Ta(CH3) adsorbed on the N-terminated (10-11) surface of ε-TaN | rev-vdW-DF2 | nearest-neighbour Ta_ads–N_surf distance 1.98 angstrom | nearest-neighbour distance from adsorbate Ta to surface Ta 2.81 angstrom | intra-adsorbate Ta–C bond length 2.16 angstrom | d_max(C-H) within the adsorbate 1.11 angstrom